{"compound": "amorphous Al3O3N", "system": "reaction Al-N + H2 → Al-H + H-N of one molecule with one Al-N bond, at one 1.85 Å bond picked as typical, with the attacked Al bonded to 2 O and 2 N, and the leaving N to 4 Al at angles of 85°, 107° and 125° to the bond", "method": "transition-state theory on r2SCAN+rVV10", "remark": "not checked against measurements; a learned potential made the glass; other bonds change too; the search is unsure in glasses with a metal; includes the molecule's move from another atom, where it may react more easily; the attacked bond doesn't fully break; no tunnelling or back reaction", "log₁₀ k (k in s⁻¹, from the reactant complex, 400 °C)": 5.3, "log₁₀ k (k in s⁻¹, from the reactant complex, 900 °C)": 8.6}